According to r2SCAN, monoclinic CaNiCu [No. 8] has an imaginary part of the dielectric constant due to interband transitions at 0.5 eV of 62, an imaginary part of the dielectric constant due to interband transitions at 0.75 eV of 34, an imaginary part of the dielectric constant due to interband transitions at 1 eV of 29, an imaginary part of the dielectric constant due to interband transitions at 1.25 eV of 23, an imaginary part of the dielectric constant due to interband transitions at 1.5 eV of 20 and an imaginary part of the dielectric constant due to interband transitions at 2 eV of 15.
At the r2SCAN level, orthorhombic La6In5Sn [No. 65] shows an imaginary part of the dielectric constant due to interband transitions at 3 eV of 9.8 and an imaginary part of the dielectric constant due to interband transitions at 5 eV of 5.9.
According to r2SCAN, β′-CuZn has an imaginary part of the dielectric constant due to interband transitions at 3 eV of 13 and an imaginary part of the dielectric constant due to interband transitions at 5 eV of 5.0.
According to r2SCAN, monoclinic ZnIn5Ga [No. 15] has an imaginary part of the dielectric constant due to interband transitions at 3 eV of 4.9 and an imaginary part of the dielectric constant due to interband transitions at 5 eV of 1.1.
According to r2SCAN, MgCu3Zn3 [P63/m] has an imaginary part of the dielectric constant due to interband transitions at 3 eV of 17 and an imaginary part of the dielectric constant due to interband transitions at 5 eV of 4.1.
According to r2SCAN, monoclinic CaNiZn [No. 12] has an imaginary part of the dielectric constant due to interband transitions at 0.5 eV of 62, an imaginary part of the dielectric constant due to interband transitions at 0.75 eV of 51, an imaginary part of the dielectric constant due to interband transitions at 1 eV of 23, an imaginary part of the dielectric constant due to interband transitions at 1.25 eV of 17, an imaginary part of the dielectric constant due to interband transitions at 1.5 eV of 14 and an imaginary part of the dielectric constant due to interband transitions at 2 eV of 11.
According to r2SCAN, orthorhombic SrRuGa4 [No. 51] has an imaginary part of the dielectric constant due to interband transitions at 3 eV of 14 and an imaginary part of the dielectric constant due to interband transitions at 5 eV of 9.3.
According to r2SCAN, hexagonal TiAuZn [No. 194] has an imaginary part of the dielectric constant due to interband transitions at 3 eV of 9.3 and an imaginary part of the dielectric constant due to interband transitions at 5 eV of 9.7.
According to r2SCAN, trigonal Ca2Au6Sn [No. 164] has an imaginary part of the dielectric constant due to interband transitions at 3 eV of 6.1 and an imaginary part of the dielectric constant due to interband transitions at 5 eV of 5.5.
According to r2SCAN, Ti6MoRh5 [Cmmm] has an imaginary part of the dielectric constant due to interband transitions at 0.5 eV of 63, an imaginary part of the dielectric constant due to interband transitions at 0.75 eV of 31, an imaginary part of the dielectric constant due to interband transitions at 1 eV of 26, an imaginary part of the dielectric constant due to interband transitions at 1.25 eV of 25, an imaginary part of the dielectric constant due to interband transitions at 1.5 eV of 26 and an imaginary part of the dielectric constant due to interband transitions at 2 eV of 28.
At the r2SCAN level, monoclinic CaAuZn11 [No. 12] shows an imaginary part of the dielectric constant due to interband transitions at 0.5 eV of 132, an imaginary part of the dielectric constant due to interband transitions at 0.75 eV of 73, an imaginary part of the dielectric constant due to interband transitions at 1 eV of 49, an imaginary part of the dielectric constant due to interband transitions at 1.25 eV of 33, an imaginary part of the dielectric constant due to interband transitions at 1.5 eV of 28 and an imaginary part of the dielectric constant due to interband transitions at 2 eV of 24.
At the r2SCAN level, monoclinic Zr4AgSi4 [No. 12] shows an imaginary part of the dielectric constant due to interband transitions at 3 eV of 13 and an imaginary part of the dielectric constant due to interband transitions at 5 eV of 11.
At the r2SCAN level, orthorhombic Sc2Ga5Al [No. 55] shows an imaginary part of the dielectric constant due to interband transitions at 0.5 eV of 29, an imaginary part of the dielectric constant due to interband transitions at 0.75 eV of 13, an imaginary part of the dielectric constant due to interband transitions at 1 eV of 15, an imaginary part of the dielectric constant due to interband transitions at 1.25 eV of 21, an imaginary part of the dielectric constant due to interband transitions at 1.5 eV of 38 and an imaginary part of the dielectric constant due to interband transitions at 2 eV of 42.
At the r2SCAN level, monoclinic Ba3Pt2Ga4 [No. 12] shows an imaginary part of the dielectric constant due to interband transitions at 0.5 eV of 63, an imaginary part of the dielectric constant due to interband transitions at 0.75 eV of 38, an imaginary part of the dielectric constant due to interband transitions at 1 eV of 29, an imaginary part of the dielectric constant due to interband transitions at 1.25 eV of 25, an imaginary part of the dielectric constant due to interband transitions at 1.5 eV of 18 and an imaginary part of the dielectric constant due to interband transitions at 2 eV of 13.
At the r2SCAN level, monoclinic Cr2NiRh2 [No. 12] shows an imaginary part of the dielectric constant due to interband transitions at 3 eV of 19 and an imaginary part of the dielectric constant due to interband transitions at 5 eV of 7.3.
At the r2SCAN level, orthorhombic Zr3SnC [No. 63] shows an imaginary part of the dielectric constant due to interband transitions at 0.5 eV of 37, an imaginary part of the dielectric constant due to interband transitions at 0.75 eV of 26, an imaginary part of the dielectric constant due to interband transitions at 1 eV of 18, an imaginary part of the dielectric constant due to interband transitions at 1.25 eV of 17, an imaginary part of the dielectric constant due to interband transitions at 1.5 eV of 18 and an imaginary part of the dielectric constant due to interband transitions at 2 eV of 15.
At the r2SCAN+rVV10 level, hexagonal Sr4RhCuZn2 [No. 187] shows an imaginary part of the dielectric constant due to interband transitions at 3 eV of 4.4 and an imaginary part of the dielectric constant due to interband transitions at 5 eV of 1.5.
According to r2SCAN, monoclinic Sc6HfZr5 [No. 12] has an imaginary part of the dielectric constant due to interband transitions at 3 eV of 13 and an imaginary part of the dielectric constant due to interband transitions at 5 eV of 5.3.
At the r2SCAN level, trigonal LaMgPd2Ge2 [No. 164] shows an imaginary part of the dielectric constant due to interband transitions at 0.5 eV of 54, an imaginary part of the dielectric constant due to interband transitions at 0.75 eV of 33, an imaginary part of the dielectric constant due to interband transitions at 1 eV of 17, an imaginary part of the dielectric constant due to interband transitions at 1.25 eV of 15, an imaginary part of the dielectric constant due to interband transitions at 1.5 eV of 14 and an imaginary part of the dielectric constant due to interband transitions at 2 eV of 6.6.
According to r2SCAN, hexagonal La3Pt2ZnIn3 [No. 189] has an imaginary part of the dielectric constant due to interband transitions at 3 eV of 12 and an imaginary part of the dielectric constant due to interband transitions at 5 eV of 7.2.
At the r2SCAN level, Sc2Pd5In [Pbam] shows an imaginary part of the dielectric constant due to interband transitions at 3 eV of 16 and an imaginary part of the dielectric constant due to interband transitions at 5 eV of 7.4.
According to r2SCAN, tetragonal RuAu2Zn5 [No. 139] has an imaginary part of the dielectric constant due to interband transitions at 3 eV of 17 and an imaginary part of the dielectric constant due to interband transitions at 5 eV of 8.4.
At the r2SCAN level, Ca5Ag2Al [I4/mcm] shows an imaginary part of the dielectric constant due to interband transitions at 0.5 eV of 74, an imaginary part of the dielectric constant due to interband transitions at 0.75 eV of 49, an imaginary part of the dielectric constant due to interband transitions at 1 eV of 36, an imaginary part of the dielectric constant due to interband transitions at 1.25 eV of 27, an imaginary part of the dielectric constant due to interband transitions at 1.5 eV of 17 and an imaginary part of the dielectric constant due to interband transitions at 2 eV of 8.8.
According to r2SCAN, orthorhombic Sr3Pd4Si4 [No. 71] has an imaginary part of the dielectric constant due to interband transitions at 3 eV of 6.1 and an imaginary part of the dielectric constant due to interband transitions at 5 eV of 5.6.